DFT results

Crystal	Case	Functional	Remark	Result
zinc-blende gallium(III) arsenide	C on the As site adjacent to an As vacancy defect (C_As–Vac_As), charge state 0, C1 symmetry	PBEsol at r²SCAN's lattice	-	mean bond length d_C–Ga from the defect C to its 3 nearest Ga atoms (64-atom host supercell, 1×1×1 k-mesh) 2.026 angstrom
the reactant complex of the gas-phase oxidative addition Mo(CO)5 + HBr → MoHBr(CO)5	singlet	PBE0-D3(BJ)//ωB97X-D3(BJ)	not checked against measurements	H_rel (298 K, separated reactants as zero) -61.6 kJ/mol
nitrided SiO₂ film on a 4H-SiC(11-20) substrate	Si atom (bonded to 1 H at 1.43 Å and 3 O at 1.61 to 1.63 Å; bonded to the added H; 1.5 Å into the amorphous SiO2 from the interface) at interstitial H (charge -1; 2.4 Å into the amorphous SiO2 from the interface) in a stack	HSE06 ΔSCF	atoms' shifts narrowly missed their lab check; one small model of the interface; the frozen core made Si's shifts 12% too large in test molecules; includes this model's interface dipole	Si 2p BE shift (reference: mean peak position inside defect-free 4H-SiC) 1.33 eV
a-InGaZnO (In:Ga:Zn = 1:3:6)	O atom (bonded to 3 Zn; 2.93 Å from the defect) at an O vacancy holding one H (charge +1; as H on metal; the missing O was bonded to 4 Zn; nearest metals Zn at 2.0 Å, Zn at 2.0 Å, Zn at 2.9 Å, Zn at 2.9 Å and Zn at 3.3 Å)	HSE06 on r²SCAN geometries	such values missed their lab check; a learned potential made the glass	oxygen-17 quadrupolar coupling C_Q 2.59 MHz